Simulation summary

regular Si-Si bond near the Si4O5N2/Si(001) interface, 0.1 Å into the amorphous Si4O5N2 from interface 2, total charge 0, reaction: among the atoms of Si-Si + H2O, a step that breaks Si-Si and O-H and forms Si-H, Si-O and Si-H by r2SCAN+rVV10 (remark: one path at one site in one model; a more direct path may be much lower; not checked against measurements) → relative energy of the transition state (zero: separated neutral site and H2O gas molecule) 1.92 eV
O vacancy near the interface of SiO2 on the polar faces of 4H-SiC, 0.9 Å into the amorphous SiO2 from interface 1, the Si face, (0001), of 4H-SiC against SiO2, total charge 0, reaction: Si-Si + H2O → Si-OH + H-Si by r2SCAN (remark: one path at one site in one model; the bonds that change differ from those named; an end point may not be fully relaxed; more than one step, with one saddle converged; not checked against measurements) → relative energy of the transition state (zero: separated neutral site and H2O gas molecule) 1.57 eV
O vacancy near the SiO2/Si(001) interface (model 2), 1.4 Å into the amorphous SiO2 from interface 1, total charge 0, reaction: Si-Si + H2O → Si-OH + H-Si by HSE06 (remark: one path at one site in one model; not checked against measurements) → relative energy of the transition state (zero: separated neutral site and H2O gas molecule) 1.32 eV, final-state energy, E_FS, with the bare neutral site and H2O in the gas phase as the energy zero -0.92 eV
missing O atom near the interface of a GeO2 film on Ge(001), 0.6 Å into the amorphous GeO2 from interface 1, total charge 0, reaction: Ge-Ge + H2O → Ge-OH + H-Ge by RPBE (remark: one path at one site in one model; an end point may not be fully relaxed; may include a change elsewhere in the stack; not checked against measurements) → relative energy of the transition state (zero: separated neutral site and H2O gas molecule) 1.10 eV, final-state energy, E_FS, with the bare neutral site and H2O in the gas phase as the energy zero 0.25 eV